Simulation summary

[PBEsol+DMFT] orthorhombic Pt₁₀CuNi (space group Imm2): calculated band gap = 0.00 eV
[r²SCAN] tetragonal RbK₂ReO₄ (space group I-4), at 10 GPa: volume = 15.8 Å³ per atom
[r²SCAN] tetragonal KSe₈ (space group I4/mmm): volume = 35.4 Å³ per atom
[HSE06] orthorhombic Mo₂TaNbC₄ (space group Pmm2): DOS near E_F (about ±0.2 eV) = 0.398 states/eV per atom
[HSE06] tetragonal NiSi (space group P4/nmm): DOS near E_F (about ±0.2 eV) = 0.212 states/eV per atom, Fermi velocity averaged over the Fermi surface = 7.487 10⁵ m/s
[evGW0@r²SCAN] hexagonal Cs₂NaP (space group P6₃/mmc): calculated band gap = 1.09 eV
[PBEsol] trigonal Al₂NP (space group P3m1), +1.6% biaxial strain in the (11-20) plane, other dimensions held: lowest Γ-point phonon frequency excluding acoustic modes (imaginary reported as negative) = 148.1 1/cm
[PET-OMAD-S (machine-learned potential)] tetragonal Ga₂AlBAs₄ (space group I-42m): lowest Γ-point phonon frequency excluding acoustic modes (imaginary reported as negative) = 86.79 1/cm, average lattice thermal conductivity at 300 K = 30.61 W/m·K, in-plane (⊥ c) lattice thermal conductivity at 300 K = 32.42 W/m·K, c-axis lattice thermal conductivity at 300 K = 26.98 W/m·K, Tr(κ_L)/3 at 300 K with zero isotopic mass variance = 31.09 W/m·K